First-principles data

| Compound | Space group | Method | Remark | one-third of the trace of the high-frequency dielectric tensor | Orientation-averaged phonon thermal conductivity at 300 K [W/(m·K)] | 300 K lattice thermal conductivity (LTC) transverse to the c axis [W/(m·K)] | c-axis component of the lattice thermal conductivity tensor at 300 K [W/(m·K)] | Directionally averaged lattice thermal conductivity at 300 K without isotope scattering [W/(m·K)] | Long-wavelength index of refraction (isotropic average) |
|---|---|---|---|---|---|---|---|---|---|
| rubidium zinc antimonide (Rb4ZnSb2) | R-3m | DFT (PBEsol) | doubtful | 5.261 | 0.638 | 0.699 | 0.516 | 0.639 | 2.294 |